First-principles data

At the GGA-PBEsol level, LiO8 (C2) (under biaxial strain of -0.8% in the (001) plane) shows a density of states within about 0.2 eV of the Fermi level of 0.271 states/eV per atom, an energy relative to the unstrained cell of 0.343 meV/atom and a mean in-plane stress, positive in tension of -0.704 GPa.
At the PBEsol+SOC level, Ti3Mn2Fe (P4/mmm) (-1.5% biaxial strain in the (001) plane) (remark: doubtful) shows a density of states within about 0.2 eV of the Fermi level of 0.871 states/eV per atom, a largest spin moment on one atom of 0.412 μB and a largest orbital moment on one atom, in size of 0.010 μB.